Calculated properties

Task: estimate the HSE06 hybrid DFT result for rhombohedral InRb2AsBr6 in R-3.
Answer: calculated direct band gap 1.107 eV and directional harmonic mean hole mass ⟨1/mh*⟩⁻¹ 0.110 mₑ

Q: What does HSE06 hybrid DFT give for rhombohedral Sn3HfS7Se in R3m (-2.4% biaxial strain in the (0001) plane, other dimensions held)?
A: The calculated direct band gap is 1.497 eV, the directional harmonic mean hole mass ⟨1/mh*⟩⁻¹ is 0.771 mₑ, the strain energy per atom is 10.33 meV per atom and the average in-plane stress (tensile positive) is -2.916 GPa.

Task: estimate the HSEsol result for C10H12P2O4 in P-1.
Answer: calculated direct band gap 4.713 eV

Task: estimate the r2SCAN meta-GGA result for monoclinic AlZnCuSe3 in Cm.
Answer: calculated direct band gap 0.445 eV